crystal & functional & remark & rate per path of hopping in the second easiest direction (25 °C) [s⁻¹] & rate per path of hopping in the second easiest direction (100 °C) [s⁻¹] & rate per path of hopping in the second easiest direction (250 °C) [s⁻¹] & rate per path of hopping in the second easiest direction (400 °C) [s⁻¹] \\
\hline
isolated Ir adatom on Co(10$\bar{1}$0) & transition-state theory on RPBE & the same calculation in r2SCAN+rVV10 missed its lab check on barriers & 5.9e-08 & 0.00046 & 13 & 3600 \\
single Cu adatom on the Cu(110) surface & transition-state theory on RPBE with r2SCAN+rVV10's prefactor & the same calculation in r2SCAN+rVV10 missed its lab check on barriers & 1.2e-05 & 0.038 & 390 & 65000 \\
O/GaN(10$\bar{1}$0) (single adatom, bare surface) & transition-state theory on rev-vdW-DF2 with r2SCAN+rVV10's prefactor & the same calculation in r2SCAN+rVV10 missed its lab check on barriers & 9.3e-11 & 4.4e-06 & 0.98 & 910 \\
single Si adatom on bare Si(100), with buckled dimers (p(2×2)) & transition-state theory on HSE06//r2SCAN+rVV10 with r2SCAN+rVV10's prefactor & the same calculation in r2SCAN+rVV10 missed its lab check on barriers; probably depends on the cell's size & 3.9e-09 & 8.9e-05 & 8.2 & 4700 \\
a single Mn adatom on bare AlN(10-10) & transition-state theory on r2SCAN+rVV10 & this method missed its lab check on barriers; the prefactor is assumed, and may be tenfold off & 2.7e-11 & 1.1e-06 & 0.21 & 170 \\
single silicon adatom on the bare NiSi(010) surface indexed in the Pnma setting with b as the smallest lattice parameter & transition-state theory on rev-vdW-DF2 with r2SCAN+rVV10's prefactor & the same calculation in r2SCAN+rVV10 missed its lab check on barriers; the thin slab distorts; the surface is metastable, as it has a lower form & 2.4e-06 & 0.013 & 220 & 50000 \\
adsorbed Cl monomer on the clean (001) surface of beta-Mo$_2$N & transition-state theory on r2SCAN+rVV10 with rev-vdW-DF2's prefactor & this method missed its lab check on barriers; the slab's magnetism may be an artefact & 7.6e+07 & 5.7e+08 & 5.7e+09 & 2.1e+10 \\
a single C adatom on W(100) & transition-state theory on r2SCAN+rVV10 & this method missed its lab check on barriers; the slab's magnetism may be an artefact & 9.5e-21 & 4e-14 & 1.4e-06 & 0.022 \\